Calculated properties

[PBEsol on r2SCAN geometries] Ti5Si3 [P63/mcm], Bi migration by the vacancy mechanism, on Ti's site, paired with a vacancy of Ti (remark: not checked against measurements; activation energies built on it missed their lab check): migration energy along [001] = 2.49 eV, E_m (3D), upper bound = 3.50 eV, peak energy of the highest impurity–vacancy exchange step, measured from the most strongly bound impurity–vacancy pair = 2.49 eV
[r2SCAN] cobalt disilicide (CoSi2) [Fm-3m], vacancy-mediated Ir diffusion, Co-site substitutional–vacancy pair, vacancy also on the Co site (remark: not checked against measurements; an upper bound; activation energies built on it missed their lab check): migration barrier in all three dimensions = 2.43 eV, peak energy of the highest impurity–vacancy exchange step, measured from the most strongly bound impurity–vacancy pair = 1.85 eV
[PBEsol on r2SCAN geometries] Ru2Al3 [I4/mmm], vacancy-mediated Si diffusion, Al-site substitutional–vacancy pair, vacancy also on the Al site (remark: not checked against measurements; activation energies built on it missed their lab check): migration barrier within the (001) plane = 1.28 eV, E_m (3D), upper bound = 3.47 eV, peak energy of the highest impurity–vacancy exchange step, measured from the most strongly bound impurity–vacancy pair = 1.28 eV
[r2SCAN] Ni2Al3 [P-3m1], vacancy-mediated Sc diffusion, Al-site substitutional–vacancy pair, vacancy also on the Al site (remark: not checked against measurements; an upper bound; activation energies built on it missed their lab check): migration barrier within the (001) plane = 1.46 eV, E_m (3D), upper bound = 1.80 eV, peak energy of the highest impurity–vacancy exchange step, measured from the most strongly bound impurity–vacancy pair = 0.21 eV